r2SCAN+rVV10 gives the reaction O-H* + GeCl4 → O-GeCl3* + HCl on a-SiO2 with a surface OH coverage of 4.1 per nm² (supercell area of 1.45 nm²) (remark: not checked against measurements; one patch of a glass that a learned potential made; the slab has a lower form) a ΔEr for forming the adsorbed products from the non-interacting reactants of -0.23 eV, a reaction energy from the separated reactants to the separated products of 0.15 eV and a reaction energy for desorption of the gaseous product of 0.38 eV.

rev-vdW-DF2//r2SCAN+rVV10 predicts that the reaction Br* + H* → HBr (ligand's removal by adsorbed hydrogen; following HBr → Br* + H*) on Ru(0001) clean surface (surface supercell of 1.01 nm²) (remark: not checked against measurements) has a reaction energy including product desorption of 2.69 eV, an E_rxn, adsorbed final state, no desorption of 2.22 eV and an energy cost of desorbing the gaseous product from the surface of 0.47 eV.

r2SCAN+rVV10 gives the etch step *AlF3 + HF(g) → *AlF3-F + H (on 1 O) (HF splitting its H-F bond) on fluorinated α-Al2O3(1-102), with 8.2 terminal F and 8.2 bridging F per nm² (in-plane cell area of 1.22 nm²) (remark: not checked against measurements; a surface atom is also pulled from its site; other bonds change too; the product isn't quite the equation's; the surface is metastable, as it has a lower form) a ΔE_rxn from isolated reactants to product of -1.54 eV.

rev-vdW-DF2//r2SCAN+rVV10 gives the reaction Hf(NMe2)4 → C8H23HfN4* + H* (by C-H scission; Hf(NMe2)4 = tetrakis(dimethylamido)hafnium) at a full inhibitor layer of butanethiol (bound by BuSH → C4H9* + S* + ½ H2; 2.7 per nm²), less one molecule per cell, on clean W(110) surface (supercell area of 1.48 nm²) (remark: not checked against measurements) a ΔEr for forming the adsorbed products from the non-interacting reactants of -1.06 eV.